r²SCAN run on Mg2CdHgSe4 (I-4) (remark: without LO-TO splitting) finished: maximum zone-center phonon frequency (no LO-TO splitting) = 290 cm^-1
PET-OMat-S+D3(BJ) (machine-learned potential) run on SBr (Aea2), pressurized to 2 GPa (remark: without LO-TO splitting) finished: maximum zone-center phonon frequency (no LO-TO splitting) = 547 cm^-1
HSE06 run on CdThF6 (Fm-3m), on the lattice of CaThF6 (remark: without LO-TO splitting) finished: maximum zone-center phonon frequency (no LO-TO splitting) = 569 cm^-1
GGA-PBEsol run on Cu2Ga2SeTe3 (C2), -3.6% biaxial strain in the (001) plane, other dimensions held (remark: without LO-TO splitting) finished: maximum zone-center phonon frequency (no LO-TO splitting) = 254 cm^-1